First-principles data

tetragonal K₂GaAlSe₄ (potassium gallium aluminum selenide) in I4̄ was studied in r2SCAN+rVV10, where its VB1–VB2 splitting equals 0.54 eV.
orthorhombic CuPtSbS₂ in Cmc2₁ was studied in HSE, where its computed E_g^dir equals 1.02 eV, its computed E_g^SOC equals 0.40 eV and its computed min. direct gap (incl. SOC) equals 1.05 eV.
Within r²SCAN, tetragonal Mn₂NiGa in I4̄m2 is found to have a mean Bader atomic volume of manganese of 11.9 Å^3, a mean Bader atomic volume of nickel of 13.4 Å^3 and a mean Bader atomic volume of gallium of 14.0 Å^3.
monoclinic Y₃Zn₂Ge₄ (yttrium zinc germanide) in C2/m was studied in r²SCAN, where its Zn–Ge nearest-neighbor distance equals 2.45 Å and its Y–Ge nearest-neighbor distance equals 2.93 Å.
Within r²SCAN, KCaPdF6 in Imma is found to have a mean-field ordering temperature of 162 K, a paramagnetic Curie–Weiss temperature of -168 K, a bandwidth of spin-wave excitations of 82 meV, a maximum magnon velocity of 47 km s⁻¹ and a lowest spin-wave speed c_min of 1.7 km s⁻¹.
Sr2Mg6IrPt in Fm-3m was studied in r²SCAN, where its electronic density of states at the Fermi level N(E_F) equals 0.36 per eV per atom.
rhombohedral Mg-Ag-Au compound Mg₄Ag₂Au in R3̄m was studied in r²SCAN, where its G equals 31.8 GPa, its Young's modulus equals 81.3 GPa, its negative ratio of transverse to axial strain equals 0.28, its ρ_calc equals 6.17 g/cm3, its bulk modulus B equals 60.5 GPa and its universal anisotropy index (5G_V/G_R + K_V/K_R − 6) equals 0.15.
Within r²SCAN, orthorhombic Ca-Mg-Ru compound CaMg₂Ru in Cmcm is found to have a wavelength of the reflectance dip of 660 nm and a dip reflectivity R_dip of 56 %.
monoclinic Pd-Cu-Zn compound PdCu₅Zn₄ in C2/m was studied in r²SCAN (remark: metallic, and in good metals electrons carry most of the heat), where its bulk modulus divided by modulus of rigidity equals 3.29, its longitudinal sound velocity v_L equals 4.71 km s⁻¹, its S-wave velocity V_S equals 2.19 km s⁻¹, its mean sound velocity v_m equals 2.47 km s⁻¹, its θ_D equals 315 K and its minimal lattice thermal conductivity (k_min) equals 0.93 W/(m·K).
tetragonal Ni-Pd-Al compound Ni₂PdAl₂ in P4/mbm was studied in r²SCAN, where its L* (CIELAB colour) equals 77, its color coordinate a* equals 3, its CIELAB yellow-blue coordinate b* equals 1 and its C* value in CIELAB color space equals 3.
triclinic C₁₈H₁₅NO₄ in P1̄ was studied in r2SCAN+rVV10 shifted to the HSE06 gap, where its long-wavelength limit of the optical refractive index n_∞ equals 1.89, its high-frequency dielectric constant equals 3.56, its real refractive index (589 nm) equals 2.00, its long-wavelength Δn equals 0.564, its birefringence at 589 nm equals 0.726 and its reciprocal dispersive power equals 7.4.
Within r2SCAN+rVV10 shifted to the HSE06 gap, rhombohedral AcZnGeI in R3̄m is found to have a long-wavelength limit of the optical refractive index n_∞ of 3.33, a high-frequency dielectric constant of 11.1, a real refractive index (589 nm) of 4.42, a long-wavelength Δn of 0.177, a birefringence at 589 nm of 0.390 and an energy at which direct absorption first reaches 1 per micrometre of 1.41 eV.
orthorhombic ordered PtSn₀.₅Si₀.₅ in Pmmn was studied in r²SCAN, where its width of the photon-energy range with hyperbolic dispersion equals 0.00 eV and its average interband ε₂ between 800 and 2500 nm equals 28.
monoclinic Cu₂HfTe₂Se in C2/m was studied in r²SCAN, where its G equals 25.7 GPa, its Young's modulus equals 65.5 GPa, its negative ratio of transverse to axial strain equals 0.27, its ρ_calc equals 7.42 g/cm3, its bulk modulus B equals 46.4 GPa and its universal anisotropy index (5G_V/G_R + K_V/K_R − 6) equals 0.40.
Within r2SCAN+rVV10, orthorhombic C₅H₄N₂O₂ in Pnma is found to have a N 2p PDOS per atom integrated over occupied states of 3.5 and a nitrogen 2p band centre (filled states only, valence band top at zero) of -3.92 eV.
Within r2SCAN+rVV10, monoclinic BaCuScTe₃ (barium copper scandium telluride) in P2₁/m is found to have a compression modulus of 42 GPa.
Within r²SCAN, hexagonal CaY₂Si₆ (calcium yttrium silicide) in P6/mmm is found to have an absorption cross section per unit volume of a small sphere in water from 400 to 700 nm of 17 μm²/μm³ and an absorption cross section per unit volume of a small sphere in water from 700 to 1350 nm of 3.5 μm²/μm³.
V3Sb4 in C2/m was studied in r²SCAN, where its maximum spin moment within an atomic sphere equals 2.08 Bohr magnetons.
Within r2SCAN+rVV10, monoclinic C₁₀H₁₈N₂O₆ in P2₁ is found to have an effective hole mass parallel to b of 13 m_e.
Within r2SCAN+rVV10 shifted to the HSE06 gap, CsKSiOS2 in P-1 is found to have an energy at which direct absorption first reaches 1 per micrometre of 4.89 eV, a computed absorption edge offset above E_g of 0.38 eV, an energy at which direct absorption first reaches 10 per micrometre of 5.33 eV, an α at 589 nm (direct transitions only) of 0.00 per μm and an ideal solar cell efficiency for a 0.5 μm thick absorber with direct absorption only of 0.0 %.
Nb2WO6 in P42/mnm was studied in r2SCAN+U, where its electron DOS effective mass equals 1.6 m_e, its electron effective density of states (Nc) at 300 K equals 5.2e+19 per cm³, its energy difference from the first conduction band to the next with the same spin equals 0.31 eV, its m_h* equals 1.5 m_e, its hole density-of-states effective mass equals 4.7 m_e and its effective DOS N_v (T = 300 K) equals 2.6e+20 per cm³.
orthorhombic ZrFe₁₀Si₂ (zirconium iron silicide) in Immm was studied in r²SCAN, where its Zr magnetic moment equals -0.57 Bohr magnetons and its Si magnetic moment equals -0.10 Bohr magnetons.
Within HSE, tetragonal Na-Pb compound NaPb in I4₁/acd is found to have a computed E_g^dir of 0.35 eV, a computed E_g^SOC of 0.34 eV and a computed min. direct gap (incl. SOC) of 0.44 eV.
Within r2SCAN+rVV10, rhombohedral Nb₂CSb₂ in R3̄m is found to have a Sb 5p PDOS per atom integrated over occupied states of 3.2 and an occupied Sb 5p band centre relative to E_F of -3.01 eV.